Hg5Cd2Se7 (R3m)
functional: DFT-PBEsol
density: 7.334 g/cm^3
nearest-neighbor distance averaged over all atoms: 2.652 angstrom
unit-cell parameter a: 4.338 angstrom
c lattice constant: 74.21 angstrom
avg. NN distance at the Se site (4 neighbors): 2.655 angstrom

CuAu-I AlGaAs2, +1% [001] uniaxial strain
functional: PBE+D3(BJ)
strain energy: 0.546 meV per atom
tension-positive uniaxial stress: 0.761 GPa

In3GaPSb2As (Pmm2), -1% uniaxial strain along [001]
functional: PET-OMat-S (machine-learned potential)
lowest optical-branch frequency at the BZ center (negative for an imaginary mode): 43.28 cm-1

HgZn2SeTe2 (P3m1), at 2 GPa
functional: DFT-PBEsol
lowest optical-branch frequency at the BZ center (negative for an imaginary mode): 18.09 cm-1